DFT results

compound, space group, system, method, remark, result
tetragonal Ge2Se8SiSn, No. 81, "biaxial ε∥ = +1%, (100) plane", DFT (PBEsol), -, E_strain 0.716 meV atom⁻¹; mean biaxial stress (tension positive) 0.449 GPa
rhombohedral As3Ga4InN2, No. 160, -2.4% strain applied along the [11-20] axis, DFT (PBEsol), -, E_strain 3.108 meV atom⁻¹; stress along the uniaxial loading direction (positive for tension) -1.980 GPa
triclinic Al11Cr4, No. 2, "+3.6% [100] uniaxial strain, lateral dimensions fixed", MACE-MPA-0 (machine-learned potential), -, E_strain 11.10 meV atom⁻¹; stress along the uniaxial loading direction (positive for tension) 6.442 GPa
rokühnite (Cl2FeH4O2), -, "+3% [001] uniaxial strain, lateral dimensions fixed", r2SCAN meta-GGA, "doubtful: the cells may be in different spin or electronic states, so their differences needn't come from the stated change", E_strain -5.737 meV atom⁻¹; stress along the uniaxial loading direction (positive for tension) 1.153 GPa
trigonal Au2InPd, No. 156, -2.25% strain applied along the [11-20] axis, MACE-MPA-0 (machine-learned potential), -, E_strain 0.573 meV atom⁻¹; stress along the uniaxial loading direction (positive for tension) -0.489 GPa
orthorhombic MgO5Zn4, No. 71, "biaxial ε∥ = +2%, (001) plane", DFT (PBEsol), -, E_strain 7.148 meV atom⁻¹; mean biaxial stress (tension positive) 6.063 GPa
Ba3BiAs4, Immm, +1.5% uniaxial strain along [001], HSE06 hybrid DFT, -, E_strain 1.072 meV atom⁻¹; stress along the uniaxial loading direction (positive for tension) 0.716 GPa
cubic Cs6F2O8STe, No. 216, +3% biaxial (111) strain at constant perpendicular cell length, PET-OMAD-S (machine-learned potential), -, E_strain 6.379 meV atom⁻¹; mean biaxial stress (tension positive) 1.323 GPa
cubic BiTe, No. 225, "biaxial ε∥ = -1.5%, (001) plane", GFN1-xTB (tight binding), -, E_strain 9.293 meV atom⁻¹; mean biaxial stress (tension positive) -3.320 GPa
tetragonal KNbO3, -, "biaxial ε∥ = -2%, (110) plane", PET-OMAD-S+D3(BJ) (machine-learned potential), doubtful, E_strain 8.655 meV atom⁻¹; mean biaxial stress (tension positive) -5.609 GPa
monoclinic HfO5PbSi, No. 15, "biaxial ε∥ = +1.5%, (100) plane", MACE-MPA-0 (machine-learned potential), -, E_strain 5.475 meV atom⁻¹; mean biaxial stress (tension positive) 4.013 GPa
VCd3, Pm-3m, -1% uniaxial strain along [110], MACE-MPA-0 (machine-learned potential), not the ground state, E_strain 0.436 meV atom⁻¹; stress along the uniaxial loading direction (positive for tension) -0.722 GPa